First-principles data

With hybrid DFT (HSE06), we obtain for interstitial F in 4H-SiC (P63mc) (in its lowest form at each charge) (remark: not checked against measurements) a formation energy relative to the unstrained crystal at -1.5% hydrostatic volume strain, charge -1, Fermi energy at the valence band edge of 195 meV, a formation energy relative to the unstrained crystal at +1.5% hydrostatic volume strain, charge -1, Fermi energy at the valence band edge of -189 meV, a formation energy at -2% (001) biaxial strain relative to the unstrained crystal, charge state -1, Fermi level at the valence band maximum of 378 meV, a formation energy at +2% (001) biaxial strain relative to the unstrained crystal, charge state -1, Fermi level at the valence band maximum of -539 meV, a strain-induced shift in formation energy for the lowest-energy defect orientation, uniaxial stress along [100], -1% strain, q = -1, EF = E_VBM of 21 meV and a strain-induced shift in formation energy for the lowest-energy defect orientation, uniaxial stress along [100], +1% strain, q = -1, EF = E_VBM of -125 meV.